First-principles data

(2×2)-O/Ru(0001) (0.25 ML, hcp hollow), O atom (bonded to Ru) of intact adsorbed RuO4, surface coverage 0.99 nm⁻² by RPBE ΔSCF on r2SCAN+rVV10 geometries (remark: its lab check passed, but had no case like this; partly dissociated, with a bond stretched by over 18%; at best metastable, as a reacted form is lower) → binding energy Eb of the oxygen 1s level with respect to the Fermi energy after calibration to one experimental line 529.74 eV